DFT results

Formula; Symmetry; Case; Functional; Remark; ⁷⁵As NQCC [MHz]; net spin within the atom's Voronoi cell [electrons]
zinc-blende gallium monoarsenide; F-43m; selenium incorporated on the arsenic sublattice adjacent to hydrogen at an interstitial site, charge +1, spin 1/2, about C3v symmetry, nucleus: As with 4 Ga at 2.44 to 2.45 Å, 8.56 Å from the atom with the most spin, mean of 3 alike; PBEsol on HSE06 geometries; this charge is never the stable one; -6.38; 0.014
alpha-gallium mononitride; -; arsenic incorporated on the nitrogen sublattice adjacent to scandium incorporated on the gallium sublattice, charge +2, spin 1, about Cs symmetry, nucleus: As with 3 Ga at 2.39 to 2.41 Å and 1 Sc at 2.52 Å, part of the defect and with the most spin; PBEsol on HSE06 geometries; -; -209; 0.610